Simulation summary

[LAK] Ba2Au3Si in Pmm2, no. 25: N(E) within ~0.2 eV of EF = 0.512 states/eV per atom
[MACE-MPA-0 (machine-learned potential)] Ag2ZnSiS2Te2 in Fmm2: bulk elastic modulus = 45 GPa
[optB88-vdW] ZrNbRu2 in Fm-3m, no. 225: formation enthalpy = -0.42 eV atom⁻¹
[r²SCAN] Na5LiCl3Br3 in P1, no. 1 (remark: doubtful): orientationally averaged effective hole mass (harmonic average) = 2.447 mₑ
[GGA-PBEsol] SrGa2S4 in I422, no. 97: elastic constant C13 = 18.96 GPa, elastic constant C33 = 116.7 GPa, elastic constant C44 = 23.03 GPa, isotropic Poisson ratio (VRH) = 0.243, aggregate compressional wave velocity VP = 4.381 km/s, polycrystalline transverse sound velocity = 2.554 km/s
[GGA-PBEsol] MnCo in Pmmn, no. 59, lattice fixed to that of MnIr: magnetic moment = 0.43 μB per atom
[MACE-MPA-0+D3(BJ) (machine-learned potential)] I2Br in C2, no. 5, under uniaxial strain of +3% in the [010] direction: mean atomic volume = 41.3 Å3/atom
[LDA] LaCoP in I41md, -1.6% biaxial strain in the (001) plane: N(E) within ~0.2 eV of EF = 0.950 states/eV per atom, strain energy = 5.613 meV/atom, average in-plane stress (tensile positive) = -3.294 GPa
[rMS-RPBEl] CsK2BiF6 in R3: mean atomic volume = 23.9 Å3/atom
[r²SCAN] Li2GaBS4 in I-4, no. 82: wavenumber of the lowest-lying optical phonon at the Brillouin zone centre (negative if imaginary) = 135.3 cm^-1, ⟨ε∞⟩ = 4.823, n∞ (orientational average) = 2.196, optical anisotropy Δn (ne − no) = 0.055
[PET-MAD-S 1.6 (machine-learned potential)] Ga2Al2PSb3 in R3m: bulk elastic modulus = 54 GPa
[evGW@r2SCAN] KLi2F3 in I4/mmm, no. 139, lattice fixed to that of RbLi2F3: calculated band gap = 12.39 eV
[r²SCAN] Li2GeTe3 in Imm2, no. 44: formation enthalpy = -0.60 eV atom⁻¹
[HSE06] ZnIn4As4S in R3m, no. 160: calculated band gap = 0.54 eV
[r2SCAN+rVV10] HfZrTiTe5S in P1, no. 1 (remark: doubtful: it includes the strain energy of another functional's geometry): formation enthalpy = -1.07 eV atom⁻¹
[LDA] VRh3 in Pm-3m, +2.4% uniaxial strain along [001], other dimensions held: calculated band gap = 0.00 eV